formula & space group & system & functional & atomic volume [Å3/atom] \\
\hline
Ti2AlN MAX phase & - & - & HSE06 & 12.9 \\
tetragonal GaAl2As3 & I-4m2 & uniaxial [001] strain of +2% & optPBE-vdW & 24.0 \\